1. pentamolybdenum trisilicide [No. 140], 0.2 at.% excess Mo: r2SCAN + dilute-defect thermodynamics (remark: this method missed its lab check on diffusion in compounds; a lower path may exist) effective activation energy for divacancy-mediated diffusion along the c axis at 300 °C (formation + migration) 4.39 eV
2. Ti5Si3 [P63/mcm], 0.2 at.% excess Si: r2SCAN + dilute-defect thermodynamics (remark: this method missed its lab check on diffusion in compounds; uses lower magnetic states in which it wasn't relaxed) effective activation energy for divacancy-mediated diffusion in the basal plane at 300 °C (formation + migration) 7.00 eV
3. AlMo$_{3}$ [No. 223], 0.2 at.% excess Mo: PBEsol + dilute-defect thermodynamics (remark: the same calculation in r2SCAN missed its lab check on diffusion in compounds; a lower path may exist) effective diffusion activation energy at 300 °C, divacancy mechanism, including formation and migration terms 7.33 eV
4. purple plague [No. 225], 0.2 at.% excess Au: PBEsol + dilute-defect thermodynamics (remark: the same calculation in r2SCAN missed its lab check on diffusion in compounds; a lower path may exist) effective diffusion activation energy at 300 °C, divacancy mechanism, including formation and migration terms 4.75 eV
5. RuAl [Pm-3m], 0.2 at.% excess Al: RPBE + dilute-defect thermodynamics (remark: the same calculation in r2SCAN missed its lab check on diffusion in compounds; a lower path may exist; uses lower magnetic states in which it wasn't relaxed) effective diffusion activation energy at 300 °C, divacancy mechanism, including formation and migration terms 5.59 eV, effective activation energy for diffusion via the Al interstitial at 300 °C (formation + migration) 4.88 eV
6. Al3Ta [I4/mmm], 0.2 at.% excess Ta, D022 structure: PBEsol + dilute-defect thermodynamics (remark: the same calculation in r2SCAN missed its lab check on diffusion in compounds; a lower path may exist) effective activation energy for divacancy-mediated diffusion along the c axis at 300 °C (formation + migration) 6.86 eV
7. titanium trialuminide [No. 139], 0.2 at.% excess Al, D022 structure: RPBE + dilute-defect thermodynamics (remark: the same calculation in r2SCAN missed its lab check on diffusion in compounds; a lower path may exist) effective activation energy for divacancy-mediated diffusion along the c axis at 300 °C (formation + migration) 4.56 eV
8. PtAl [P213], 0.2 at.% excess Pt: r2SCAN + dilute-defect thermodynamics (remark: this method missed its lab check on diffusion in compounds; a lower path may exist) effective diffusion activation energy at 300 °C, divacancy mechanism, including formation and migration terms 4.11 eV
9. vanadium trialuminide [No. 139], 0.2 at.% excess V, D022 structure: PBEsol + dilute-defect thermodynamics (remark: the same calculation in r2SCAN missed its lab check on diffusion in compounds; a lower path may exist; uses lower magnetic states in which it wasn't relaxed) effective activation energy for divacancy-mediated diffusion in the basal plane at 300 °C (formation + migration) 5.60 eV
10. TiAl$_{2}$ [No. 65], 0.2 at.% excess Ti, with the a axis shorter than b: r2SCAN + dilute-defect thermodynamics (remark: this method missed its lab check on diffusion in compounds; a lower path may exist; uses lower magnetic states in which it wasn't relaxed) effective diffusion activation energy parallel to a at 300 °C, divacancy mechanism, including formation and migration terms 5.01 eV, apparent activation energy of a-axis diffusion by the Ti interstitial mechanism at 300 °C, including defect formation and migration 4.71 eV